DFT results

H-terminated 4H-SiC(0001) (one H per top Si) with 9.2 H per nm² replaced by Cl, removal of one surface atom as SiCl4(g), simulation cell with a 0.98 nm² cross-section parallel to the surface
functional: r²SCAN+rVV10
remark: not checked against measurements; a rebuilt layer, which a real surface needn't reach; an upper bound; on the hexagonally stacked one of this polytype's two terraces
removal energy at the easiest site found, with any ligands taken from the surface: 7.46 eV

Ge(111)–Cl (one Cl per surface Ge) after uptake of 14.4 O per nm², removal of one surface atom as GeCl2(g), simulation cell with a 1.25 nm² cross-section parallel to the surface
functional: r²SCAN+rVV10
remark: not checked against measurements; a rebuilt layer, which a real surface needn't reach; an upper bound
removal energy at the easiest site found, with any ligands taken from the surface: 1.95 eV

rearranged form of bare C54-TiSi2(001), after adsorbing 3.8 S per nm², removal of one surface atom as Ti(g), simulation cell with a 1.57 nm² cross-section parallel to the surface
functional: RPBE//r²SCAN+rVV10
remark: not checked against measurements; a rebuilt layer, which a real surface needn't reach; an upper bound
removal energy at the easiest site found, with any ligands taken from the surface: 6.06 eV

initially bare tetragonal SrTiO3(001), TiO2-ended, after adsorbing 5.0 HCl per nm², removal of one surface atom as H2O(g), 1.21 nm² cell
functional: HSE06//r²SCAN+rVV10
remark: not checked against measurements; a rebuilt layer, which a real surface needn't reach; an upper bound
removal energy at the easiest site found, with any ligands taken from the surface: 1.11 eV

Si0.5Ge0.5(100)-(2×1) precovered with 1 ML Cl (one per dimer atom), after adsorptive uptake of 13.1 O/nm², removal of one surface atom as SiCl(g), simulation cell with a 1.23 nm² cross-section parallel to the surface
functional: r²SCAN+rVV10
remark: not checked against measurements; a rebuilt layer, which a real surface needn't reach; an upper bound; one random arrangement of the alloy
removal energy at the easiest site found, with any ligands taken from the surface: 6.51 eV

initially bare amorphous InGaZnO4 surface at an adsorbed HCl coverage of 12.0 nm⁻², removal of one surface atom as ZnCl2(g), simulation cell with a 1.16 nm² cross-section parallel to the surface
functional: rev-vdW-DF2//r²SCAN+rVV10
remark: not checked against measurements; a rebuilt layer, which a real surface needn't reach; an upper bound; one patch of a glass that a learned potential made
removal energy at the easiest site found, with any ligands taken from the surface: 1.86 eV

clean p(2×2)-reconstructed Si(100) surface with asymmetric (buckled) dimers after uptake of 5.1 HCl/nm², removal of one surface atom as SiCl4(g), simulation cell with a 1.18 nm² cross-section parallel to the surface
functional: rev-vdW-DF2//r²SCAN+rVV10
remark: not checked against measurements; a rebuilt layer, which a real surface needn't reach; an upper bound
removal energy at the easiest site found, with any ligands taken from the surface: 2.98 eV

diamond(111), with one H on each top C atom, after replacing 13.7 H per nm² by Cl, removal of one surface atom as CCl4(g), simulation cell with a 0.88 nm² cross-section parallel to the surface
functional: rev-vdW-DF2//r²SCAN+rVV10
remark: not checked against measurements; an upper bound; its electronic state is in doubt; this coverage is unstable against its neighbours, or a lower structure was missed
removal energy at the easiest site found, with any ligands taken from the surface: 1.07 eV

initially bare rutile GeO2(110), after replacing 2.8 O per nm² by 2 Br each, removal of one surface atom as GeBr4(g), 1.07 nm² cell
functional: r²SCAN+rVV10
remark: not checked against measurements; an upper bound; sensitive to the slab's thickness
removal energy at the easiest site found, with any ligands taken from the surface: 2.44 eV

HF/fluorinated α-Al2O3(0001), θ(HF) = 4.4 nm⁻², bridging F before adsorption 15.3 nm⁻², removal of one surface atom as AlF3(g), simulation cell with a 1.37 nm² cross-section parallel to the surface
functional: rev-vdW-DF2//r²SCAN+rVV10
remark: not checked against measurements; a rebuilt layer, which a real surface needn't reach; an upper bound
removal energy at the easiest site found, with any ligands taken from the surface: 2.67 eV

HCl/anatase-TiO2(001) (coverage 7.0 nm⁻², clean starting surface), removal of one surface atom as TiCl4(g), simulation cell with a 1.28 nm² cross-section parallel to the surface
functional: RPBE//r²SCAN+rVV10
remark: not checked against measurements; a rebuilt layer, which a real surface needn't reach; an upper bound; the starting surface has a lower form
removal energy at the easiest site found, with any ligands taken from the surface: 0.61 eV